{"formula": "rhombohedral intermetallic Mg2GdPt9", "sg": "R-3m", "xc": "PBEsol", "total magnetic moment per atom [μ_B/atom]": 0.58}
{"formula": "monoclinic intermetallic Pt10NiPd", "sg": "C2/m", "xc": "PBEsol", "total magnetic moment per atom [μ_B/atom]": 0.03}
{"formula": "hexagonal iron magnesium germanide (FeMg6Ge2)", "sg": "P-62m", "xc": "r2SCAN", "remark": "doubtful: the run may have ended in a false, metastable or unconverged electronic or spin state", "total magnetic moment per atom [μ_B/atom]": 0.21}
{"formula": "orthorhombic intermetallic Co3Ni7", "sg": "Amm2", "case": "ε_[100] = +2%, uniaxial", "xc": "LDA", "total magnetic moment per atom [μ_B/atom]": 0.93}
{"formula": "monoclinic OsS2I12", "sg": "C2/m", "xc": "LDA", "total magnetic moment per atom [μ_B/atom]": 0.11}
{"formula": "orthorhombic CuK2C2O6", "sg": "Fdd2", "case": "pressurized to 3 GPa", "xc": "r2SCAN", "total magnetic moment per atom [μ_B/atom]": 0.09}
{"formula": "RbFeGaF6", "sg": "P312", "case": "+3.6% shear strain between [0001] and [1-100]", "xc": "rSCAN", "total magnetic moment per atom [μ_B/atom]": 0.44}
{"formula": "trigonal europium manganese hydride (Eu2MnH6)", "sg": "P-3m1", "case": "constrained to the Eu2MgH6 lattice", "xc": "TM", "total magnetic moment per atom [μ_B/atom]": 1.65}